First-principles data

compound & symmetry & functional & result \\
\hline
Ba$_{3}$In$_{11}$ & Immm & DFT (r2SCAN) & C$_{44}$ 13.0 GPa; C$_{55}$ 22.8 GPa; C$_{66}$ 21.5 GPa \\
CuMo3S4 & P-1 & DFT (r2SCAN) & C$_{24}$ 19.1 GPa; C$_{25}$ 14.7 GPa; C$_{26}$ 1.8 GPa; C$_{34}$ 10.9 GPa; C$_{35}$ 10.0 GPa; C$_{36}$ 2.7 GPa \\
Pd$_{2}$Au$_{3}$Sn$_{2}$ & C2/m & DFT (r2SCAN) & C$_{11}$ 213 GPa; C$_{12}$ 103 GPa; C$_{13}$ 108 GPa; C$_{22}$ 126 GPa; C$_{23}$ 112 GPa; C$_{33}$ 134 GPa \\
Zr$_{2}$WGe$_{2}$ & P4/mbm & DFT (r2SCAN) & C$_{11}$ 267 GPa; C$_{12}$ 164 GPa; C$_{13}$ 106 GPa; C$_{33}$ 253 GPa; C$_{44}$ 127 GPa; C$_{66}$ 106 GPa \\
Pt$_{11}$Al$_{5}$ & P2/m & DFT (r2SCAN) & C$_{46}$ -11.0 GPa \\
Y2MoO4(SeO3)2 & P-1 & DFT (r2SCAN) & C$_{45}$ 3.4 GPa; C$_{46}$ 1.9 GPa; C$_{56}$ 2.7 GPa \\
Mg$_{5}$TiZn$_{6}$ & Cmmm & DFT (r2SCAN) & C$_{44}$ 54.8 GPa; C$_{55}$ 59.4 GPa; C$_{66}$ 17.4 GPa \\
Cd$_{3}$ZnSe$_{4}$ & P$\bar{4}$3m & r2SCAN+rVV10 & C$_{11}$ 70.3 GPa; C$_{12}$ 50.5 GPa; C$_{44}$ 24.8 GPa \\
NASICON-type KSn$_{2}$(PO$_{4}$)$_{3}$ & - & DFT (r2SCAN) & C$_{11}$ 107 GPa; C$_{12}$ 9.7 GPa; C$_{13}$ 45.6 GPa; C$_{33}$ 160 GPa; C$_{44}$ 64.9 GPa; C$_{14}$ -7.1 GPa \\
CsNbCl$_{6}$ & C2/c & r2SCAN+rVV10 & C$_{44}$ 8.0 GPa; C$_{55}$ 9.5 GPa; C$_{66}$ 8.0 GPa; C$_{15}$ -2.6 GPa; C$_{25}$ 3.2 GPa; C$_{35}$ 0.7 GPa \\
La2YHfAs4 & P2/m & r2SCAN+rVV10 & C$_{44}$ 74.9 GPa; C$_{55}$ 74.5 GPa; C$_{66}$ 56.0 GPa; C$_{15}$ -25.4 GPa; C$_{25}$ 25.8 GPa; C$_{35}$ -0.8 GPa \\
LaIrPt & Imma & DFT (r2SCAN) & C$_{44}$ 79.8 GPa; C$_{55}$ 78.1 GPa; C$_{66}$ 53.7 GPa \\